- CsRbCa2Sb2 (P4mm): optB88-vdW average volume per atom 42 Å³/atom
- NaAuHPS4 (P1, No. 1): hybrid DFT (HSE06) calculated band gap 3.8 eV
- CaZr2Ir2 (I4/mmm, No. 139): hybrid DFT (HSE06) D(E) averaged from about 0.2 eV below to about 0.2 eV above E_F 0.542 states/eV per atom
- NbV2C (Cmcm, No. 63): hybrid DFT (HSE06) elastic Debye temperature θ_D 697.3 K